orthorhombic YbCrO$_3$ (ytterbium orthochromite) (space group Pnma), neutral point defect O$_{i}$, 40-site supercell | r2SCAN (remark: 4f levels left out; 4f moments left out) | net spin magnetisation per cell: 24 μ_B | maximum local spin moment: 2.830 μ_B
NbWMoCu (space group F-43m), Fe substituting for Cu, 1 in 8 | PBEsol (remark: doubtful: the moment doesn't fit the electron count, so bands are partly filled on this k-mesh) | net spin magnetisation per cell: 2.096 μ_B | maximum local spin moment: 1.741 μ_B
zinc-blende HgSe (space group F-43m), Ta substituting for Hg, 1 in 16 | SOGGA (remark: doubtful: the moment doesn't fit the electron count, so bands are partly filled on this k-mesh) | net spin magnetisation per cell: 0.748 μ_B | maximum local spin moment: 0.303 μ_B
monoclinic Hg$_3$PI$_3$ (space group Pm), point defect Tl$_{Hg}$ (2-fold site), 1/12 substitution | LDA (remark: doubtful: the moment doesn't fit the electron count, so bands are partly filled on this k-mesh) | net spin magnetisation per cell: 0.751 μ_B | maximum local spin moment: 0.305 μ_B
rhombohedral Ba$_2$BiTaO$_6$, point defect Zr$_{Ta}$, 1/4 substitution | LDA (remark: doubtful) | net spin magnetisation per cell: 0.394 μ_B | maximum local spin moment: 0.026 μ_B
monoclinic Ge$_2$Sb$_4$SeTe$_7$ (space group Cm), point defect Ti$_{Sb}$ (site 1 of 4), 1/12 substitution | r2SCAN+rVV10 | net spin magnetisation per cell: 1 μ_B | maximum local spin moment: 1.019 μ_B
monoclinic Rb$_2$FeI$_4$ (space group P2$_1$), neutral point defect V$_{I}$ (site 3 of 4), 28-site supercell | PBEsol | net spin magnetisation per cell: 15 μ_B | maximum local spin moment: 3.204 μ_B
1T-platinum disulphide, point defect Fe$_{Pt}$, 11.1% Fe-doped | mTASK (remark: doubtful: the moment doesn't fit the electron count, so bands are partly filled on this k-mesh) | net spin magnetisation per cell: 1.48 μ_B | maximum local spin moment: 1.931 μ_B